Relaxed structures from a DFT study of the aqueous cleavage of the Ti-O bond of Ti(OH)3-OTi(OH)3 (a cluster model of TiO2) by F⁻; no further explicit waters

They can include metastable forms and fragments. Learned potentials proposed many of the starting structures.

The reactants' complex (1 F, 6 H, 7 O and 2 Ti atoms, charge -1, singlet), relaxed in B3LYP-D4 in a continuum of water:
16
pbc="F F F"
O -0.301 -0.5 -2.165
Ti 1.221 -0.421 -1.266
O 2.236 -1.939 -1.519
O 2.233 1.02 -1.809
O 0.846 -0.249 0.507
Ti -0.359 0.357 1.73
O -0.252 -0.689 3.243
O 0.092 2.081 2.206
O -1.976 0.303 1.015
F -2.592 -0.24 -1.305
H -1.279 -0.398 -1.835
H 1.886 -2.741 -1.937
H 1.862 1.768 -2.304
H -0.964 -1.287 3.52
H -0.383 2.859 1.873
H -2.269 0.077 0.047

The products' complex (1 F, 6 H, 7 O and 2 Ti atoms, charge -1, singlet), relaxed in B3LYP-D4 in a continuum of water:
16
pbc="F F F"
O 2.127 -0.364 -0.714
Ti 0.932 0.833 -1.422
O 1.704 1.734 -2.818
O 0.493 2.014 -0.114
O -0.548 -0.082 -1.901
Ti -0.763 -1.072 1.697
O -0.558 0.765 2.039
O -1.468 -1.842 2.989
O -1.805 -1.273 0.143
F 0.93 -1.798 1.357
H 1.826 -0.938 0.024
H 1.531 1.536 -3.752
H 0.099 1.658 0.729
H -0.789 1.195 2.875
H -2.609 -1.81 0.085
H -1.102 -0.557 -1.218

An intermediate (1 F, 6 H, 7 O and 2 Ti atoms, charge -1, singlet), relaxed in B3LYP-D4 in a continuum of water:
16
pbc="F F F"
O -2.158 0.848 -1.675
Ti -0.681 1.379 -0.697
O 0.763 0.962 -1.695
O -0.757 3.19 -0.343
O -0.645 0.548 0.875
Ti -0.237 -1.019 1.819
O 2.636 -0.704 -0.766
O -1.513 -2.313 1.43
O 1.292 -1.563 1.374
F -0.266 -0.653 3.631
H -3.045 0.83 -1.282
H 1.49 0.344 -1.392
H -0.521 3.859 -1.005
H 2.164 -1.07 0.035
H -1.285 -3.172 1.043
H 2.766 -1.465 -1.352
